Calculated properties

crystal  space group  case  method  remark  result
MoTaSSe3  #156  neutral native Ta interstitial (Ta(i)), 48 atoms/cell  r²SCAN+D3(BJ)  -  electronic density of states near the Fermi level (within about 0.4 eV) 0.322 states/eV per atom
BiAg2Pd5  #12  neutral antisite Ag on the Pd sublattice (Ag(Pd)) (next to 4 Ag, 2 Bi and 6 Pd), 32 atoms/cell  LDA  -  electronic density of states near the Fermi level (within about 0.4 eV) 0.461 states/eV per atom
ZnAu2Sc2Mg3  #115  -  PBEsol  -  electronic density of states near the Fermi level (within about 0.4 eV) 0.494 states/eV per atom
Co7Hf4Ge6  #229  W substitutional on Co (W(Co)) (6-fold site), 1 in every 14 substituted  PBEsol  -  electronic density of states near the Fermi level (within about 0.4 eV) 0.485 states/eV per atom
In7Au2Sr3  #12  Sn substitutional on In (Sn(In)) (7-fold site), 1 in every 21 substituted  HSE06  -  electronic density of states near the Fermi level (within about 0.4 eV) 0.353 states/eV per atom
ZrIrPt2  P4/mmm  -  PBEsol  -  electronic density of states near the Fermi level (within about 0.4 eV) 0.526 states/eV per atom
InTi2N  #194  Cr substitutional on Ti (Cr(Ti)), 1 in every 16 substituted  PBEsol  -  electronic density of states near the Fermi level (within about 0.4 eV) 0.553 states/eV per atom; spin polarization P close to the Fermi level -0.31 %; total magnetization of the cell 1.132 μ_B; max. atomic spin moment m_s 1.203 μ_B
VWTa2S8  #187  -  r²SCAN  doubtful  electronic density of states near the Fermi level (within about 0.4 eV) 0.329 states/eV per atom
Fe5HfB2  #71  -  r²SCAN+rVV10  -  electronic density of states near the Fermi level (within about 0.4 eV) 0.381 states/eV per atom; spin polarization P close to the Fermi level -3.32 %; max. atomic spin moment m_s 2.437 μ_B
AlRuO4  #14  S substitutional on O (S(O)) (next to 2 Al and 1 Ru), 1 in every 24 substituted  PBEsol  -  electronic density of states near the Fermi level (within about 0.4 eV) 0.568 states/eV per atom; spin polarization P close to the Fermi level -10.47 %; total magnetization of the cell 2.475 μ_B; max. atomic spin moment m_s 0.508 μ_B
Al2Ag2La  #129  -  r²SCAN-L  -  electronic density of states near the Fermi level (within about 0.4 eV) 0.609 states/eV per atom
Bi2PtNiO8  #10  Zr substitutional on Bi (Zr(Bi)), 1 in every 4 substituted  HSE06  -  electronic density of states near the Fermi level (within about 0.4 eV) 0.094 states/eV per atom; spin polarization P close to the Fermi level 63.00 %; total magnetization of the cell 3 μ_B; max. atomic spin moment m_s 1.453 μ_B
La3IrPt2  C2/m  Ag substituting for Pt (site 2 of 2), 1 in 12  r²SCAN+SOC  -  electronic density of states near the Fermi level (within about 0.4 eV) 0.584 states/eV per atom
TiIr7  Fm-3m  Au substituting for Ir (next to 10 Ir and 2 Ti), 1 in 28  LDA  -  electronic density of states near the Fermi level (within about 0.4 eV) 0.769 states/eV per atom
Al4Au2YSi  #129  -  r²SCAN  -  electronic density of states near the Fermi level (within about 0.4 eV) 0.202 states/eV per atom
Sc8InS4  I4/m  neutral Sc vacancy (site 1 of 2), 26-atom cell  HSE06  -  electronic density of states near the Fermi level (within about 0.4 eV) 0.517 states/eV per atom
Sn3Mg  #139  -  PBEsol  -  electronic density of states near the Fermi level (within about 0.4 eV) 0.503 states/eV per atom
GaCu3Sr4  #25  neutral missing Sr atom (v(Sr)) (next to 7 Cu and 6 Sr), 32 atoms/cell  vdW-DF2  -  electronic density of states near the Fermi level (within about 0.4 eV) 0.650 states/eV per atom
Ga2IrZr  #63  -  HSE06  -  electronic density of states near the Fermi level (within about 0.4 eV) 0.353 states/eV per atom
Ta2N  P-31m  -  AM05  -  electronic density of states near the Fermi level (within about 0.4 eV) 0.371 states/eV per atom
Ti2Hf5C7  #2  Na substitutional on Hf (Na(Hf)) (site 3 of 3), 1 in every 10 substituted  PBEsol  -  electronic density of states near the Fermi level (within about 0.4 eV) 0.267 states/eV per atom
NiCoRuV  #47  -  PBEsol  -  electronic density of states near the Fermi level (within about 0.4 eV) 0.950 states/eV per atom; spin polarization P close to the Fermi level -2.01 %; modulus of rigidity (Hill average) 138.3 GPa; polycrystalline Young's modulus (Hill) 353.3 GPa; max. atomic spin moment m_s 0.576 μ_B; polycrystalline Poisson's ratio ν (Hill average) 0.278
W2Nb3Ta3C4  #156  neutral missing C atom (v(C)) (next to 6 Ta), 48 atoms/cell  BEEF-vdW  -  electronic density of states near the Fermi level (within about 0.4 eV) 0.437 states/eV per atom
AgCuPS4  I-4  As substituting for P, 1 in 5  HSE06  -  electronic density of states near the Fermi level (within about 0.4 eV) 0.484 states/eV per atom